First-principles data

We ran r2SCAN on BaBi4Ti4O15 (I4/mmm) and found that its mean Bader charge (Ba) is 1.56 e, its mean Bader charge (Bi) is 2.00 e, its mean Bader charge (Ti) is 2.33 e and its mean Bader charge (O) is -1.26 e. We ran r2SCAN on Zr3AuP (Cmcm) and found that its mean Bader charge (Zr) is 1.42 e, its mean Bader charge (Au) is -2.16 e and its mean Bader charge (P) is -2.10 e. When La₂Rh₃GaSi₄ (P4̄m2, #115) is calculated with r2SCAN, the mean Bader charge (La) is 1.55 e, the mean Bader charge (Rh) is -1.23 e, the mean Bader charge (Ga) is 0.06 e and the mean Bader charge (Si) is 0.13 e. We ran r2SCAN on Zr8In2C3N3 (P-3m1) and found that its mean Bader charge (Zr) is 1.76 e, its mean Bader charge (In) is -0.96 e, its mean Bader charge (C) is -2.09 e and its mean Bader charge (N) is -1.98 e. We ran r2SCAN on LaIr₂Si (I4₁/amd, #141) and found that its mean Bader charge (La) is 1.64 e, its mean Bader charge (Ir) is -1.39 e and its mean Bader charge (Si) is 1.15 e. When LiAl(CN₂)₂ (Pbcn, #60) is calculated with r2SCAN, the mean Bader charge (Li) is 0.91 e, the mean Bader charge (Al) is 2.56 e, the mean Bader charge (C) is 1.82 e and the mean Bader charge (N) is -1.78 e. When ordered RuGa₀.₅Al₀.₅ (P4/mmm, #123) is calculated with r2SCAN, the mean Bader charge (Ru) is -1.30 e, the mean Bader charge (Ga) is 0.53 e and the mean Bader charge (Al) is 2.07 e. When Ba₃O₂S (P3̄m1, #164) is calculated with r2SCAN, the mean Bader charge (Ba) is 1.47 e, the mean Bader charge (O) is -1.49 e and the mean Bader charge (S) is -1.42 e.